{"compound": "AgP2BiSe6", "system": "sheet, +1.5% biaxial strain in its plane", "method": "DFT-PBE", "remark": "doubtful", "hole mass (harmonic mean over directions) [m_e]": 0.703}
{"compound": "cubic BaTiO3", "system": "uniaxial [110] strain of -0.5%", "method": "vdW-DF-cx", "hole mass (harmonic mean over directions) [m_e]": 1.108, "energy relative to the unstrained cell [meV/atom]": 0.304, "uniaxial stress, positive in tension [GPa]": -1.588}
{"compound": "monoclinic ordered Ga0.5Al0.5N", "space_group": "C2, monoclinic", "method": "rSCAN", "hole mass (harmonic mean over directions) [m_e]": 0.495}
{"compound": "trigonal ordered InSe0.5S0.5", "space_group": "P3m1, trigonal", "method": "PBE+D3(BJ)", "hole mass (harmonic mean over directions) [m_e]": 0.189}